Compound  Space group  System  Method  Result
Ba3 O9 Sr1 Ta2  P-3m1  +2.4% biaxial strain in the (10-10) plane  DFT (r2SCAN)  lowest optical phonon at the zone centre (negative if imaginary) -87.78 cm⁻¹
Cr1 Nb5  Cmmm  -3.6% biaxial strain in the (010) plane  DFT (r2SCAN)  lowest optical phonon at the zone centre (negative if imaginary) 115.4 cm⁻¹
Rb4 Sb2 Zn1  R-3m  -  hybrid DFT (HSE06)  lowest optical phonon at the zone centre (negative if imaginary) 22.48 cm⁻¹
Cr5 Cu1  Cmmm  -  DFT-PBEsol  lowest optical phonon at the zone centre (negative if imaginary) 102.4 cm⁻¹
Rb2KTlI4  P2/m  +2.4% uniaxial strain along [100], other dimensions held  DFT (r2SCAN)  lowest optical phonon at the zone centre (negative if imaginary) 24.46 cm⁻¹; mean electronic relative permittivity 3.079; long-wavelength refractive index (mean over directions) 1.755
Ag3 Na3 Sb2  R-3m  -  DFT (r2SCAN)  lowest optical phonon at the zone centre (negative if imaginary) 42.52 cm⁻¹
Ag1 Ca6 Pt1  Amm2  -  PET-OMat-S (machine-learned potential)  lowest optical phonon at the zone centre (negative if imaginary) 52.91 cm⁻¹
As2 Ge1 Te4  R-3m  -2.4% uniaxial strain along [1-100]  r2SCAN+rVV10  lowest optical phonon at the zone centre (negative if imaginary) -67.21 cm⁻¹